DFT results

With RPBE//rev-vdW-DF2, we obtain for the surface step Ir(acac)(CO)₂* → Ir(acac)(CO)* + CO* on B-precovered Ir(111) (23.0 B/nm²) (1.61 nm² cell, acac: acetylacetonate) (remark: the layer has a lower arrangement that the search missed; the barrier may be far too high, as the path may not begin at the reactant's lowest pose; the surface itself rearranges; the search may have missed a lower arrangement of the layer; it binds differently on the clean surface) a ΔEa,app (covered − clean), with gas-phase reference states of -0.11 eV.